LiGe3SbSe5 (R3m); at 0 K, r²SCAN+rVV10; maximum r_ij^S 47.29 pm/V; max. n³r^S 3961.3 pm/V; maximum clamped electro-optic figure of merit n³r/ε (ε along the field) 33.08 pm/V